Computed values

NiRh$_{5}$ (space group #123), uniaxial strain ε = -1% along [001] by HSE06 => N(E) within ~0.2 eV of E$_{F}$ 0.838 states/eV per atom, energy relative to the unstrained structure 1.129 meV per atom, uniaxial stress σ (positive in tension) -2.826 GPa
Ti$_{2}$Si$_{3}$C$_{5}$ (space group #119) by rev-vdW-DF2 (remark: doubtful: it includes the strain energy of another functional's geometry) => ΔE$_{f}$ -0.22 eV/atom
CdBa$_{2}$TeO$_{6}$ (space group #148), +2.4% biaxial strain parallel to (0001) by SevenNet-0+D3(BJ) (machine-learned potential) => energy relative to the unstrained structure 9.255 meV per atom, half-trace of the in-plane stress tensor (compression negative) 4.091 GPa
K$_{2}$RbH$_{2}$F (space group #139) by r2SCAN => static relative permittivity 7.0
In$_{2}$Ca$_{2}$O$_{5}$ (space group #121) by HLE16 => calculated min. direct gap 2.904 eV
InZnAsO (space group R-3m) by PBEsol => N(E) within ~0.2 eV of E$_{F}$ 0.220 states/eV per atom
IrNbTaHf (space group #216) by HSE06 => volume 17.2 A^3/atom
ordered Sn$_{0.5}$Si$_{0.5}$O$_{2}$ (space group #13) by HSE06 => calculated band gap 4.62 eV